Computed values

transition-state theory on optB88-vdW//r2SCAN+rVV10 run on clean W(110), reaction SiH2I2 → SiH2I* + I* at a full inhibitor layer of butanethiol (bound by BuSH → C4H9S* + ½ H2; 6.1 per nm²), less one molecule per cell,, supercell area 1.48 nm², p_gas = 10 Pa (remark: not checked against measurements; from a constrained structure, not a true saddle; the inhibitors move aside, over an unknown barrier; the reference layer relaxed to a lower form; the top may be a constrained point on the way into the layer; with estimated vibrations) finished: log10 of the surface reaction rate constant relative to the adsorbed state, k in s⁻¹, T = 400 °C = 10.3
transition-state theory on HSE06-D3(BJ)//r2SCAN+rVV10 run on a-HfO2 slab with 6.7 surface OH per nm², reaction O-H* + Hf(NO3)4 → O-Hf(NO3)3* + HNO3 at a full inhibitor layer of bis(dimethylamino)dimethylsilane (bound by SiMe2(NMe2)2 + H* → SiC4H12N* + C2H7N; 1.7 per nm²), supercell area 1.19 nm², p_gas = 10 Pa (remark: not checked against measurements; an unconfirmed saddle; one patch of a glass that a learned potential made; with estimated vibrations) finished: log10 of the surface reaction rate constant relative to the adsorbed state, k in s⁻¹, T = 250 °C = 11.7, lg(k_rev/s⁻¹), T = 250 °C = 10.2, log10 of the probability of reaction per gas-surface collision at 250 °C = -0.8
transition-state theory on optB88-vdW//r2SCAN+rVV10 run on methyl-functionalized amorphous SiO2 (model of SiOCH) with 2.8 Si-CH3/nm² and 1.4 OH/nm², reaction PhPO3H2 → C6H6O3P* + H* (by O-H scission, opening one of the surface's Si-O bonds; PhPO3H2 = phenylphosphonic acid), supercell area 1.45 nm², p_gas = 10 Pa (remark: r2SCAN+rVV10 missed its lab check on sticking probabilities; a lower path may exist; one patch of a glass that a learned potential made; the slab may have a lower form; with estimated vibrations) finished: log10 of the surface reaction rate constant relative to the adsorbed state, k in s⁻¹, T = 250 °C = -4.7
transition-state theory on optB88-vdW//r2SCAN+rVV10 run on bare TiN(100) surface, reaction Mn(iPr-amd)2 → Mn(iPr-amd)* + iPr-amd* (Mn(iPr-amd)2 = bis(N,N'-diisopropylacetamidinato)manganese) at a full inhibitor layer of aniline (bound by aniline → C6H6N* + ½ H2; 4.5 per nm²), supercell area 1.78 nm², p_gas = 10 Pa (remark: not checked against measurements; a structure isn't fully relaxed; a surface atom is drawn up, over an unknown barrier; from a constrained structure, not a true saddle; with estimated vibrations) finished: log10 of the surface reaction rate constant relative to the adsorbed state, k in s⁻¹, T = 250 °C = -59.4